compound & space group & theory & remark & volume [Å³ per atom] \\
\hline
orthorhombic Cr1 K1 O3 Y1 & #44 & MACE-MPA-0 (machine-learned potential) & not the ground state & 14.5 \\
tetragonal Al1 In2 N4 Y1 & #121 & PET-MAD-S 1.6 (machine-learned potential) & - & 14.7 \\